Computed values

We ran r2SCAN+U on Ba5Y8Mn4O21 (space group I4/m) and found that its compression modulus is 124 GPa.
We ran r2SCAN+U on SrZnMn(PO4)2 (space group P-1) and found that its compression modulus is 84 GPa.
When pyrochlore Y2Mn2O7 is calculated with r2SCAN+U, the compression modulus is 205 GPa.
We ran r2SCAN+U+rVV10 on CoSb(PO4)2 (space group P-1) and found that its compression modulus is 63 GPa.
When CuMoO4 (α, P-1) is measured, the bulk modulus is 62 GPa (third-order Birch-Murnaghan fit, B' = 5.1, high-pressure powder XRD). When γ-CuMoO4 (space group P-1) is calculated with r2SCAN+U, the compression modulus is 96 GPa.
We ran r2SCAN+rVV10 on Cs2Se5 (space group P2_12_12_1) and found that its compression modulus is 14 GPa.
We ran r²SCAN on Nb2CuAl3 (space group R-3m) and found that its compression modulus is 163 GPa.
When CuGaSiSe4 (space group I-4) is calculated with r²SCAN, the compression modulus is 45 GPa.
When CuIn2Se4 (space group Fd-3m) is calculated with r2SCAN+rVV10, the compression modulus is 70 GPa.
We ran r²SCAN on Zr6FeTe2 (space group P-62m) and found that its compression modulus is 115 GPa.
When Li6Cd3In (space group P2_1/m) is calculated with r²SCAN, the compression modulus is 31 GPa.
When K2Cu3Ge5O14 (space group P-1) is calculated with r2SCAN+U+rVV10, the compression modulus is 66 GPa.